Computed values

When Ti2Pd2Ag2InAl (P-4m2) is calculated with r2SCAN, the atomic volume is 16.4 A^3/atom.

When Na4UTe5 (I4/m) is calculated with r2SCAN+rVV10, the atomic volume is 31.3 A^3/atom.